Calculated properties

With LDA, we obtain for GeSc2Se4 (R3m) a lowest optical phonon at the zone centre (negative if imaginary) of 37.62 cm⁻¹.
With PBEsol, we obtain for HfZrCo$_2$Zn (C2) a density of states within about 0.4 eV of the Fermi level of 0.869 states/eV per atom.